First-principles data

With r2SCAN+rVV10, we obtain for La4BiO4I [Pmmn] a density of 6.97 g cm⁻³, an energy above the convex hull of competing phases of 14 meV atom⁻¹ and a cohesive energy (E<sub>coh</sub>) of 6.35 eV/atom. With r2SCAN+U, we obtain for MnTl<sub>2</sub>Cl<sub>5</sub> [P4/mmm] a density of 4.54 g cm⁻³ and an energy above the convex hull of competing phases of 56 meV atom⁻¹. With DFT-r2SCAN, we obtain for VFeN<sub>2</sub> [P6<sub>3</sub>/mmc] a density of 6.30 g cm⁻³ and a cohesive energy (E<sub>coh</sub>) of 5.33 eV/atom. Calculations on LiAcSe2 [P3m1] with r2SCAN+rVV10 yield a density of 5.33 g cm⁻³, an energy above the convex hull of competing phases of 104 meV atom⁻¹ and a cohesive energy (E<sub>coh</sub>) of 4.63 eV/atom. With DFT-r2SCAN, we obtain for Cr<sub>2</sub>AsP<sub>3</sub> [C2/m] a density of 4.78 g cm⁻³, an energy above the convex hull of competing phases of 39 meV atom⁻¹ and a cohesive energy (E<sub>coh</sub>) of 3.70 eV/atom. With DFT-PBE, we obtain for CaLa3Sb2Te3 [P63/mcm] a density of 6.54 g cm⁻³, an energy above the convex hull of competing phases of 94 meV atom⁻¹, a cohesive energy (E<sub>coh</sub>) of 4.39 eV/atom and a N(E<sub>F</sub>) of 0.42 per eV per atom. Calculations on La<sub>2</sub>NS [P6<sub>3</sub>/mmc] with r2SCAN+rVV10 yield a density of 6.16 g cm⁻³, a cohesive energy (E<sub>coh</sub>) of 6.06 eV/atom and a N(E<sub>F</sub>) of 0.45 per eV per atom. Calculations on UB<sub>2</sub>C [R-3m] with DFT-r2SCAN yield a density of 9.98 g cm⁻³, an energy above the convex hull of competing phases of -7 meV atom⁻¹, a cohesive energy (E<sub>coh</sub>) of 6.86 eV/atom and a N(E<sub>F</sub>) of 0.27 per eV per atom. With DFT-r2SCAN, we obtain for PbCuY [P6<sub>3</sub>mc] a density of 8.89 g cm⁻³, an energy above the convex hull of competing phases of 21 meV atom⁻¹, a cohesive energy (E<sub>coh</sub>) of 4.12 eV/atom and a N(E<sub>F</sub>) of 0.12 per eV per atom. Calculations on PdBaNaH<sub>3</sub> [P6<sub>3</sub>/mmc] with DFT-PBE yield a density of 4.55 g cm⁻³ and a cohesive energy (E<sub>coh</sub>) of 2.67 eV/atom. Measurements on SnHgK2Se4 (tetragonal) find a density of 5.237 g/cm³ (X-ray density). Calculations on SnHgK<sub>2</sub>Se<sub>4</sub> [I-42m] with DFT-PBE yield a density of 4.88 g cm⁻³, an energy above the convex hull of competing phases of -1 meV atom⁻¹ and a cohesive energy (E<sub>coh</sub>) of 2.67 eV/atom. Measurements on Fe2CaO4 (Pnma) find a density of 4.68 g/cm³. Calculations on Fe<sub>2</sub>CaO<sub>4</sub> [Cmcm] with r2SCAN+U yield a density of 4.78 g cm⁻³ and an energy above the convex hull of competing phases of 12 meV atom⁻¹. In the lab, HgO (montroydite, Pnma) shows a density of 11.23 g/cm³ (specific gravity). With rev-vdW-DF2, we obtain for HgO [Ama2] a density of 10.33 g cm⁻³. Calculations on AlMgLiF<sub>6</sub> [P321] with DFT-r2SCAN yield a density of 3.19 g cm⁻³, an energy above the convex hull of competing phases of -12 meV atom⁻¹ and a cohesive energy (E<sub>coh</sub>) of 5.08 eV/atom. Calculations on BiThLu [I4/mmm] with r2SCAN+rVV10 yield a density of 11.56 g cm⁻³, an energy above the convex hull of competing phases of 102 meV atom⁻¹, a cohesive energy (E<sub>coh</sub>) of 5.04 eV/atom and a N(E<sub>F</sub>) of 0.76 per eV per atom. Calculations on Sn<sub>2</sub>Cs<sub>2</sub>S<sub>5</sub> [I-42m] with r2SCAN+rVV10 yield a density of 3.53 g cm⁻³, an energy above the convex hull of competing phases of 56 meV atom⁻¹ and a cohesive energy (E<sub>coh</sub>) of 3.54 eV/atom. Calculations on CoTi<sub>2</sub>B<sub>2</sub> [P4/mbm] with DFT-r2SCAN yield a density of 5.63 g cm⁻³, an energy above the convex hull of competing phases of 45 meV atom⁻¹, a cohesive energy (E<sub>coh</sub>) of 6.08 eV/atom and a N(E<sub>F</sub>) of 0.39 per eV per atom. Calculations on SnPd<sub>3</sub>Ca<sub>16</sub>O<sub>24</sub> [R-3] with DFT-r2SCAN yield a density of 4.30 g cm⁻³, an energy above the convex hull of competing phases of 26 meV atom⁻¹ and a cohesive energy (E<sub>coh</sub>) of 5.27 eV/atom. With r2SCAN+rVV10, we obtain for ZnPdCl6 [R3] a density of 3.53 g cm⁻³, an energy above the convex hull of competing phases of -37 meV atom⁻¹ and a cohesive energy (E<sub>coh</sub>) of 2.68 eV/atom. With DFT-PBE, we obtain for Bi<sub>2</sub>EuO<sub>4</sub>Cl [P4/mmm] a density of 7.86 g cm⁻³, an energy above the convex hull of competing phases of -57 meV atom⁻¹ and a cohesive energy (E<sub>coh</sub>) of 4.43 eV/atom. Calculations on Ni7Cr2O10 [C2/m] with r2SCAN+U yield a density of 6.13 g cm⁻³ and an energy above the convex hull of competing phases of 42 meV atom⁻¹. Calculations on NaGeTaO<sub>5</sub> [C2/c] with DFT-r2SCAN yield a density of 5.76 g cm⁻³, an energy above the convex hull of competing phases of -10 meV atom⁻¹ and a cohesive energy (E<sub>coh</sub>) of 5.89 eV/atom. With DFT-r2SCAN, we obtain for U<sub>10</sub>C<sub>2</sub>S<sub>3</sub> [P-3m1] a density of 15.38 g cm⁻³, an energy above the convex hull of competing phases of 60 meV atom⁻¹, a cohesive energy (E<sub>coh</sub>) of 5.99 eV/atom and a N(E<sub>F</sub>) of 1.64 per eV per atom. Experimentally, MnCs2P2O7 (Pnma) has a density of 3.775 g/cm³ (calculated from X-ray cell). Calculations on MnCs<sub>2</sub>P<sub>2</sub>O<sub>7</sub> [Cm] with r2SCAN+U yield a density of 3.40 g cm⁻³ and an energy above the convex hull of competing phases of 36 meV atom⁻¹.